Simulation summary

ordered Rb0.5K0.5PbCl3 (space group P4/mmm) by MACE-MPA-0 (machine-learned potential) -> energy of formation -1.56 eV per atom
ordered Sn0.5Ge0.4Si0.1 (space group Cm) by revTPSS -> energy of formation 0.06 eV per atom
tetragonal potassium hexabromotellurate by PBE+D3(BJ) (remark: doubtful: it includes the strain energy of another functional's geometry) -> energy of formation -1.28 eV per atom
Bi5Sb3S12 (space group Pm) by PBEsol -> energy of formation -0.36 eV per atom
ordered SnS0.5Se0.5 (space group R-3m) by PBE -> energy of formation -0.42 eV per atom
WTiO5 (space group Pm) by optB88-vdW (remark: doubtful: it includes the strain energy of another functional's geometry) -> energy of formation -2.75 eV per atom
Ca2SiCO6 (space group R32) by SevenNet-l3i5 (machine-learned potential) -> energy of formation -2.48 eV per atom
TaNbS5 (space group I4mm) by PBEsol -> energy of formation -0.51 eV per atom
TaSiC2 (space group Pmm2) by rSCAN (remark: doubtful: it includes the strain energy of another functional's geometry) -> energy of formation 0.46 eV per atom
Si4GeC3 (space group P-43m) by PBEsol (remark: doubtful: it includes the strain energy of another functional's geometry) -> energy of formation 0.21 eV per atom
GaAu3Ag3Sb (space group R3m) by LAK (remark: doubtful: it includes the strain energy of another functional's geometry) -> energy of formation 0.10 eV per atom
ordered CdSe0.5Te0.5 (space group P-4m2) by PBEsol+D3(BJ) -> energy of formation -0.26 eV per atom